First-principles data

monoclinic Cl6 H1 In1 Rb2 in #8; r2SCAN+rVV10; mean electron mass 0.63 m_e
Tl3YPu2Se6 in C2/m; r2SCAN+rVV10; mean electron mass 13.00 m_e
cubic I6 Rb2 Sn1 V1 in #225; r2SCAN+U+rVV10; mean electron mass 0.78 m_e
monoclinic Cu1 Li1 Mg2 O4 in #15; r²SCAN; mean electron mass 0.85 m_e
rhombohedral Pb1 Rb2 S8 U3 in #160; r2SCAN+rVV10; mean electron mass 3.30 m_e
orthorhombic H4 Li2 Mg1 in #55; r²SCAN; mean electron mass 0.47 m_e
cubic Cd1 F8 Na6 in #225; r²SCAN; mean electron mass 0.63 m_e
monoclinic Cs1 O4 Si1 Y1 in #11; r²SCAN; mean electron mass 0.53 m_e
triclinic C12H9BrCl2N2O4 in #2; r2SCAN+rVV10; mean electron mass 16.00 m_e
cubic I1 K2 La1 O6 in #225; r²SCAN; mean electron mass 0.57 m_e
MnVAsO6 in P-31c; r2SCAN+U; mean electron mass 1.10 m_e
cubic As1 Rh1 Zr1 in #216; r²SCAN; mean electron mass 0.65 m_e
monoclinic Ag2 S3 Si1 in #9; r²SCAN; mean electron mass 0.24 m_e
tetragonal Cu3 F12 Na1 Rb4 in #139; r²SCAN; mean electron mass 0.80 m_e
tetragonal Al1 Ga1 S4 Sr1 in #125; r²SCAN; mean electron mass 0.41 m_e
tetragonal Bi1 F1 S2 Sr1 in #129; r2SCAN+rVV10; mean electron mass 0.20 m_e